Simulation summary

LAK on r2SCAN geometries gives C-doped GaAs (F-43m, 8.1×10²⁰ cm⁻³, 3.7% of As sites substituted) (neutral dopants on a regular lattice, r2SCAN cell of the dopant-free crystal, SOC off) (remark: the same calculation in HSE06 missed its lab check) a calculated bandgap shift upon doping, measured between the host-like band edges of -0.295 eV.